In₀.₂₅Al₀.₁₈₇₅Ga₀.₅₆₂₅As–In₀.₅₆₂₅Al₀.₄₃₇₅As₀.₃₇₅P₀.₆₂₅ heterointerface, coherently strained to (001)-oriented GaAs by HSE06 + spin-orbit coupling → conduction band offset E_c(In₀.₅₆₂₅Al₀.₄₃₇₅As₀.₃₇₅P₀.₆₂₅) − E_c(In₀.₂₅Al₀.₁₈₇₅Ga₀.₅₆₂₅As) 0.285 eV, valence band offset E_v(In₀.₂₅Al₀.₁₈₇₅Ga₀.₅₆₂₅As) − E_v(In₀.₅₆₂₅Al₀.₄₃₇₅As₀.₃₇₅P₀.₆₂₅) 0.396 eV, computed E_g(In₀.₂₅Al₀.₁₈₇₅Ga₀.₅₆₂₅As) 1.26 eV, computed E_g(In₀.₅₆₂₅Al₀.₄₃₇₅As₀.₃₇₅P₀.₆₂₅) 1.95 eV
V (110) deposited on HoNiSb (110) by r2SCAN+rVV10 with HSE06 band edges (remark: this method failed a lab check: a barrier's change between two metals on one substrate; 4f levels left out) → Schottky barrier to the conduction band 0.153 eV, Schottky barrier to the valence band 0.261 eV